Within r²SCAN+rVV10, a zero-bias MIM junction of FE Hf0.5Zr0.5O2(001) (Pca2_1) with Mo(110) on both sides (8 cation planes thick, ordered alloy, bcc Mo strained to fit the film, abrupt single-domain model, polarization counted from cubic fluorite, with Al in place of all the outermost cations and 1/2 O removed for each outermost cation at its top interface) (remark: not checked against measurements) is found to have a polarisation-induced change in mean electron barrier Δφn (both interfaces, up state minus down state) of -0.83 eV, an energy difference between the two polarisation directions (upward minus downward) of -0.37 J/m2 and a top-electrode voltage that equalises the energies of the two polarisation states (to first order) of 0.43 V.
a zero-bias MIM junction of FE Hf0.5Zr0.5O2(001) (Pca2_1) with W(110) on both sides (8 cation planes thick, ordered alloy, bcc W strained to fit the film, abrupt single-domain model, polarization counted from cubic fluorite, with Nb in place of all the outermost cations and 1/2 O added for each outermost cation at its top interface) was studied in PBEsol on r²SCAN+rVV10 geometries (remark: not checked against measurements), where its polarisation-induced change in mean electron barrier Δφn (both interfaces, up state minus down state) equals -0.25 eV and its energy difference between the two polarisation directions (upward minus downward) equals -0.58 J/m2.
Within r²SCAN+rVV10, a short-circuited metal-insulator-metal stack (metal: Mo(110), insulator: wurtzite Al0.67Sc0.33N(0001)) (8 cation planes thick, ordered alloy with zigzag chains of the rarer cation, bcc Mo strained to fit the film, abrupt single-domain model, with 2/3 N added for each outermost cation at its top interface) (remark: not checked against measurements; an electrode reconstructed) is found to have a polarisation-induced change in mean electron barrier Δφn (both interfaces, up state minus down state) of -0.22 eV, an energy difference between the two polarisation directions (upward minus downward) of -1.53 J/m2 and a top-electrode voltage that equalises the energies of the two polarisation states (to first order) of 0.72 V.
Within r²SCAN+rVV10, (001)-oriented polar orthorhombic Hf0.5Zr0.5O2 (space group Pca2_1) between short-circuited titanium-terminated TiN(111) electrodes (8 cation planes thick, ordered alloy, rock-salt TiN strained to fit the film, abrupt single-domain model, polarization counted from cubic fluorite, with 1/6 O removed for each outermost cation at its top interface) (remark: not checked against measurements; a band edge is near the Fermi level in r2SCAN+rVV10, so carriers may spill into the film) is found to have a polarisation-induced change in mean electron barrier Δφn (both interfaces, up state minus down state) of -0.09 eV.
tetragonal (P4mm) PbTiO3(001) sandwiched between SrO-terminated SrRuO3(001) electrodes under short-circuit conditions (17 cation planes thick, ending in TiO2, cubic perovskite SrRuO3 strained to fit the film, abrupt single-domain model, with Sn in place of all the outermost cations at its top interface) was studied in r²SCAN+rVV10 (remark: not checked against measurements; sensitive to spin; a band edge is near the Fermi level in r2SCAN+rVV10, so carriers may spill into the film; carriers spilled into the film in r2SCAN+rVV10, so barriers and fields reflect a pinned band edge, not the interface), where its polarisation-induced change in mean electron barrier Δφn (both interfaces, up state minus down state) equals 0.16 eV.
Within r²SCAN+rVV10, a shorted capacitor of wurtzite Al0.67Sc0.33N (0001) between Ti-ended TiN(111) electrodes (8 cation planes thick, ordered alloy with zigzag chains of the rarer cation, rock-salt TiN strained to fit the film, single domain, with 1/3 N added for each outermost cation at its top interface) (remark: not checked against measurements; the electrode is strained by up to 5.6%; an interface reacted; carriers spilled into the film in r2SCAN+rVV10, so barriers and fields reflect a pinned band edge, not the interface) is found to have a polarisation-induced change in mean electron barrier Δφn (both interfaces, up state minus down state) of 0.44 eV and a top-electrode voltage that equalises the energies of the two polarisation states (to first order) of 0.28 V.